Computed values

[HSE06 on r2SCAN+rVV10 geometries] wurtzite AlN co-doped with 12.5% Mg and 12.5% Zr on the cation sublattice, with the dopants filling adjacent basal planes one after another, stress-free conditions, Al₃₆Mg₆Zr₆N₄₈ computational cell, 48 formula units reversing polarization by the lowest-barrier unconstrained path located: calculated Eg (at the transition state) = 3.2 eV
[LC-ωPBE] threefold-coordinated Ge with two Si and one Ge neighbours and an unpaired dangling bond, near SiO₂ on relaxed Si₀.₅Ge₀.₅(001), 1.4 Å into the Si0.5Ge0.5 from interface 1, total charge 0, reaction: Ge• + HF → Ge-F + H (remark: one path at one site in one model; the released atom ends up bonded, not free; not checked against measurements): initial-state energy relative to the isolated neutral dangling bond and gas-phase HF = -0.05 eV, TS energy referenced to the separated reactants, neutral dangling bond and gas-phase HF = 1.88 eV, final-state energy, EFS, with the bare neutral dangling bond and HF in the gas phase as the energy zero = 0.49 eV
[BEEF-vdW on rev-vdW-DF2 geometries] bare Pd(111), ordered monolayer of the thiol C6H6S (R-SH → RS* + ½ H2, R = phenyl), 3.81 molecules per nm², 2 per cell (remark: not checked against measurements; r2SCAN+rVV10's magnetism here may be an artefact): reaction energy per molecule relative to the uncoated surface and gas-phase molecules (negative = favorable) = -1.17 eV, work function of the bare surface = 5.46 eV
[HSE06 on r2SCAN+rVV10 geometries] La- and V-codoped o-HfO₂ (Pca2₁), La at 6.25% and V at 6.25% of the cation sublattice, cell relaxed to zero stress, single Hf₂₈La₂V₂O₆₄ SQS, all units switched together through Pbcm, oxygen penetrating the cation planes: calculated Eg (at the transition state) = 3.1 eV
[PBEsol (partly with r2SCAN force constants) + T-matrix and Boltzmann transport] zinc-blende GeSi, Si-site Co, modeled as ordered, uncharged defect, 1 unpaired e⁻ (remark: the same calculation in r2SCAN missed its lab check; leaves out scattering by the defect's spin or reorientation; rough, as its electronic state depends on the k-points; the real, disordered material conducts heat much less well): kL (300 K, defect conc. 1e17 cm⁻³) = 107 W/mK, κph (T = 300 K, n_def = 1 × 10¹⁸ cm⁻³) = 96.5 W/mK, phononic thermal conductivity at 300 K with 1 × 10¹⁹ defects per cubic centimetre = 67.5 W/mK, lattice thermal conductivity at 300 K for a defect concentration of 1 × 10²⁰ cm⁻³ = 30.7 W/mK
[r2SCAN+rVV10] clean Si(111)-(2×2) with adatoms, reaction GeH3C4H9(g) → GeH2C4H9* + H* (dissociative adsorption; GeH2C4H9 goes to the Si adatom and H to the Si rest atom) at an adatom and the nearest rest atom (bare Si and bare Si), A = 1.54 nm² per surface cell: new Ge-Si bond length in the product = 2.39 Å, new H-Si bond length in the product = 1.50 Å
[r²SCAN] amorphous oxide of In and Zn in the atomic ratio 5:1, O atom (bonded to 2 In and 1 Zn; to 2 In and 2 Zn without the defect; 2.58 Å from the defect) at an O vacancy with one H 2.1 Å away (charge -1; as H on metal; the missing O was bonded to 3 In; the metals nearest to the vacant site are In at 1.7 Å, In at 1.8 Å, In at 2.2 Å, In at 3.6 Å and In at 3.9 Å) (remark: such values missed their lab check; a learned potential made the glass; the structure isn't a minimum in HSE06; metals trap two of the electrons, and in HSE06 such forms are almost never as stable as charge +1): ¹⁷O quadrupole coupling C_Q (eQV_zz/h) = 5.23 MHz, electric field gradient asymmetry parameter = 0.34
[r2SCAN+rVV10] non-crystalline GeSe₂, reaction Se-Se + CH3OH → Se-OCH3 + H-Se of one molecule with one Se-Se bond, d(Se–Se) = 2.35 Å for a single typical bond, attacked Se: 1 Se, 1 Ge, leaving Se: 1 Se, 1 Ge, 97° to the bond (remark: this method missed its lab check on reaction energies; a learned potential made the glass; includes a lasting rearrangement of the glass): reaction free energy (25 °C, 1 bar of each gas) = 1.69 eV, reaction free energy (400 °C, 1 bar of each gas) = 2.32 eV, reaction free energy (900 °C, 1 bar of each gas) = 3.10 eV
[PBEsol on r2SCAN geometries] Be on Ta's site in amorphous Ta40W35Si25, mean over sites (remark: not checked against measurements; a learned potential made the glass; only 2 sites gave a value; sites were chosen for an easy hop of the host's atom): impurity–vacancy binding energy with a neighboring V_Ta (positive values mean attraction) = -0.13 eV, activation barrier for a jump into an adjacent vacant Ta site = 0.24 eV, Ea(vacancy hop) − Ea(Ta self-hop), from barrier difference minus vacancy binding = -0.51 eV
[r²SCAN] amorphous oxide of In and Zn in the atomic ratio 1:3, O atom (bonded to 2 In and 2 Zn; 3.70 Å from the defect) at an O vacancy holding one H (charge -1; as H on metal; the missing O was bonded to 1 In and 3 Zn; nearest metals Zn at 1.9 Å, Zn at 2.1 Å, Zn at 2.1 Å, In at 2.2 Å and Zn at 3.1 Å) (remark: such values missed their lab check; a learned potential made the glass; it may ionize in a larger cell; metals trap two of the electrons, and in HSE06 such forms are almost never as stable as charge +1): ¹⁷O quadrupole coupling C_Q (eQV_zz/h) = 2.80 MHz, electric field gradient asymmetry parameter = 0.42
[r2SCAN on r2SCAN+rVV10 geometries] bare, unpassivated (10-10) GaN, surface Ga atom (bonded to 3 N, and to O of the adsorbate; level with the adsorbate-free surface's top heavy atom; Ga-N 1.91 to 1.94 Å, Ga-adsorbate O 2.08 Å) beside intact adsorbed CO2, 1.01 nm⁻² coverage: Bader atomic charge q(Ga) in the electronic ground state = 1.65 e, final-state partial charge on Ga from Bader analysis, including the charge of the core hole = 1.91 e
[PBE0-D3(BJ)/SMD//B3LYP-D4] H₃PO₄-mediated Si–O bond scission in the SiO₂ model cluster Si(OH)₂F-OSi(OH)₃ in water, microsolvated by 4 extra waters, 1 mol/L etchant, associative route (remark: this method missed its lab check): activation free energy at 25 °C (largest rise from the reactants or any earlier minimum) = 56.1 kJ mol⁻¹, log10 of the reaction rate per bond in 1/s from the Eyring equation at 25 °C with 1 M etchant = 3.0
[r2SCAN on rescaled PBEsol geometries] cubic Ni (Fm-3m), suspended 1 nm diameter [100]-oriented nanowire, 26-atom repeat unit (remark: a lower magnetic state may have been missed): density of states at the Fermi level = 0.933 states/(eV atom)
[rev-vdW-DF2] Mo(CH₂CHCHCH₂)₃* dissociation to Mo(CH₂CHCHCH₂)₂(CH₂CHCHCH)* + H* on O/Mo(110) with 11.4 O atoms/nm², in-plane cell area 1.75 nm² (remark: this method missed its lab check on clean surfaces' barriers; the layer has a lower arrangement that the search missed; a lower path may have been missed; any barrier to entering the layer is left out): energy of the activated complex relative to the reactant in the gas phase = -1.35 eV
[r2SCAN molecular dynamics] bare (111) face of Cu, one impact of a neutral 50 eV Ar atom, impact at 55° to the surface normal on a slab at 0 K, incoming line at perpendicular distances of 1.03 and 1.82 Å from two uppermost Cu atoms, depth positive below the highest host atom and negative above (remark: one trajectory, not a mean): projectile depth d(t = 0.8 fs) = -3.83 Å, projectile depth d(t = 5 fs) = -3.46 Å, projectile depth d(t = 9.2 fs) = -3.09 Å, projectile depth d(t = 13.4 fs) = -2.71 Å, projectile depth d(t = 17.6 fs) = -2.34 Å, projectile depth d(t = 21.8 fs) = -1.98 Å
[ωB97X-D3(BJ)] encounter complex in the gas-phase silyl-transfer reaction between ScBr₃ and Si₂Cl₆ yielding Sc(SiCl₃)Br₂ and SiBrCl₃, singlet spin state: ΔS(298 K, 1 bar) relative to separated reactants = -165.7 J/(mol K), Sc–Cl distance for the extra bond between the two reactants = 2.59 Å, order of the additional scandium-chlorine bond between the two reacting species from Mayer analysis = 0.40, sum of Hirshfeld charges on the atoms of the first reactant = -0.29 e
[HSE06] 4H-SiC, defect pair of Si-site vanadium and C-site P, 4H polytype, charge 0, spin 1, on the quasi-cubic site of C and the quasi-cubic site of Si, about C3v symmetry, nucleus: C with 4 Si at 1.87 to 1.89 Å, 4.03 Å from the atom with the most spin, mean of 6 alike: ¹³C hyperfine tensor eigenvalue with the smallest absolute value = 2.64 MHz, intermediate-magnitude principal value of the ¹³C hyperfine tensor = 2.80 MHz, A(¹³C) principal value (largest in magnitude) = 4.18 MHz, core contribution to A_iso(¹³C) = -0.24 MHz
[ωB97M-V/SMD//B3LYP-D4] first transition state in the aqueous cleavage of the Si-N bond of Si(NH2)(OH)2-NHSiH3 (a cluster model of silicon nitride) by F⁻ with NH4⁺, 3 further explicit waters, etchant at 1 mol/L, its parts already together, associative path; at this point: Si-F forms: Wiberg index of the scissile Si–N bond to the leaving group = 0.77, central Si atomic charge (IAO) = 1.83 e, q_IAO(leaving N) = -1.19 e, Wiberg index of the developing Si···F bond = 0.16
[r2SCAN ΔSCF on r2SCAN+rVV10 geometries] clean monoclinic HfO₂(-111) slab, C atom (bonded to 3 H and Al) of intact adsorbed AlMe2(OiPr), 0.76 nm⁻² coverage (remark: its lab check passed, but had no case like this): EB(C 1s) (adsorbate-free surface E_vac = 0, calibrated to one experimental line) = 288.50 eV
[HISS] oxygen vacancy with incorporated nitrogen near the interface between amorphous Hf₀.₅Zr₀.₅O₂ and the amorphous SiO₂ beneath it, 1.2 Å from interface 1 on the amorphous Hf₀.₅Zr₀.₅O₂ side (remark: one site in one model; a nearby site is lower; a lower state of another sort isn't counted; a lower structure may be missing; not checked against measurements): passivation reaction energy at the midgap Fermi level of amorphous Hf₀.₅Zr₀.₅O₂, chemical potential set by N₂ molecules (negative if exothermic) = 1.18 eV, passivation reaction energy with NH₃ as source and 3/2 H₂ as by-product, EF at mid-gap of amorphous Hf₀.₅Zr₀.₅O₂ (negative if exothermic) = 2.40 eV
[optB88-vdW//rev-vdW-DF2] the reaction HCHO* → CH2* + O* on Rh(111) precovered with 1.9 (MeCp) per nm², 1.57 nm² cell (remark: the same calculation in rev-vdW-DF2 missed its lab check on clean surfaces' barriers; any barrier to entering the layer is left out): energy of the activated complex relative to the reactant in the gas phase = -0.08 eV
[LAK with a full core hole on r2SCAN geometries] a-InGaZnO₄ at a low density of 5.53 g/cm³, O atom (of a hydroxyl; neighbours Ga at 1.90 Å (which has 5 O), Zn at 2.10 Å (4 O), Zn at 2.13 Å (4 O); H at 0.993 Å; 0.99 Å from the defect) at interstitial H (charge +1; as a hydroxyl; nearest metals Ga at 2.3 Å, Zn at 2.4 Å, Zn at 2.5 Å, Zn at 2.5 Å and Ga at 2.9 Å) (remark: such values missed their lab check; a learned potential made the glass): shift in the O K-edge absorption threshold with respect to the same atom without the defect = 2.13 eV, O K-edge absorption centroid shift relative to the same atom without the defect = 0.92 eV
[ωB97M-V//r2SCAN+rVV10] YF3(010) with one added YF3 unit, reaction Y* + 3 F* + 3 Hacac(g) → Y(acac)3(g) + 3 HF(g) at the added Y atom (originally bonded to 6 F), 1.66 nm² cell (remark: r2SCAN+rVV10 missed its lab check on which materials etch): energy of the overall reaction per atom removed = 1.79 eV
[PBE0-D3(BJ)/SMD//B3LYP-D4] Sn–O bond cleavage in Sn(CH₃)(OH)₂-OSn(OH)₂CH₃ (tin-oxo photoresist cluster model) by HCl in aqueous solution, pathway with the new ligand coordinating to the metal first, 3 additional explicit waters, preformed etchant complex at 1 mol/L (remark: this method missed its lab check; the vibrations don't confirm a saddle; the metal has fewer neighbors than in many solids, so may react far more easily than its film; the metal may hold too few waters; ωB97M-V's barriers on metals are below measured ones; forms with a further bridge, which can be much lower, were left out): activation free energy at 25 °C (largest rise from the reactants or any earlier minimum) = 20.0 kJ mol⁻¹, common logarithm of the transition-state theory (TST) rate per bond per second with 1 molar pre-associated etchant at 25 °C = 9.3
[PBE0-D3(BJ)/SMD//B3LYP-D4] Si-N bond breaking by H2O (NH₃-assisted, aqueous, Si3N4 cluster model Si(NH₂)(OH)₂-N(SiH₃)₂), microsolvated by 3 extra waters, 1 mol/L etchant, associative route (remark: this method missed its lab check; ωB97M-V's Si-N barriers are far below those from measured etch rates): activation free energy at 25 °C (largest rise from the reactants or any earlier minimum) = 56.4 kJ mol⁻¹, log10 of the reaction rate per bond in 1/s from the Eyring equation at 25 °C with 1 M etchant = 2.9
[PBEsol on r2SCAN geometries] cubic IrAl (Pm-3m), Cr diffusing by the vacancy mechanism, on the Ir sublattice, in a pair with one Ir vacancy (remark: not checked against measurements): solute–vacancy binding energy (positive = attractive) = -0.29 eV
[PW6B95-D3(BJ)//ωB97X-D3(BJ)] the reactant complex of the gas-phase ligand exchange NbH3F2 + BH3 → NbH4F + BH2F, singlet (remark: not checked against measurements): relative enthalpy at 298 K (vs. separated reactants) = -169.1 kJ mol⁻¹
[r2SCAN-D4//ωB97X-D3(BJ)] gas-phase abstraction MoH2(EtCp)2 + CH3 → MoH(EtCp)2 + CH4 (remark: the same calculation in ωB97M-V missed its lab check on transition metals' reaction enthalpies): ΔrH(298 K) = -140.5 kJ mol⁻¹
[HSE06 ΔSCF on r2SCAN geometries] zinc-blende ZnS (F-43m), Cl-Ag pair (Cl_{S}–Ag_{Zn}), charge 0, atom: Ag with 3 S at 2.44 Å and 1 Cl at 2.83 Å, part of the defect (remark: such values missed their lab check, which had only other elements): Ag 3d core-level binding energy shift relative to substitutional Ag on the Zn site in charge state -1 = 0.72 eV
[r²SCAN] sapphire (Al₂O₃), O-Y pair (Oᵢ–Y_{Al}), defect charge +1, C1 point symmetry: oxygen–oxygen bond distance in the defect centre = 1.354 Å, net μ_spin = 1 μ_B
[LAK on r2SCAN geometries] amorphous In-Ga oxide (In:Ga = 3:1), O atom (bonded to 3 In and 1 Ga; 3.89 Å from the defect) at an O vacancy holding one H (charge +1; as H on metal; the missing O was bonded to 3 In and 1 Ga; nearest metals In at 2.0 Å, In at 2.1 Å, Ga at 2.1 Å, In at 2.7 Å and Ga at 3.7 Å) (remark: such values missed their lab check; a learned potential made the glass): ¹⁷O quadrupole coupling C_Q (eQV_zz/h) = 1.45 MHz
[r²SCAN] TiSi2 (Cmcm), interstitial P, another low site, P takes a site of Si and pushes that atom out, P next to 3 Si and 4 Ti, host Si displaced off the lattice sites, 0.35 Å from the nearest ideal Si site: lowest of the three local vibrational mode energies of P (host atoms fixed) = 29 meV, second-lowest of the three local vibrational mode energies of P (host atoms fixed) = 34 meV, vibrational quantum hν of P in a rigid host (stiffest of three modes) = 49 meV